Calculated properties

Within PBE0-D3(BJ) on r2SCAN+rVV10 geometries, the reaction In-O + H2 → In-H + H-O of one molecule with one In-O bond in In2O3 (amorphous) (one representative bond of length 2.11 Å between the attacked In (bound to 5 O) and the departing O (bound to 4 In, at 99°, 117° and 126° to the bond)) (remark: not checked against measurements; a learned potential made the glass; other bonds change too; the search is unsure in glasses with a metal) is found to have an energy of the unreacted molecule adjacent to the bond vs. the isolated molecule and guest-free glass of 1.38 eV.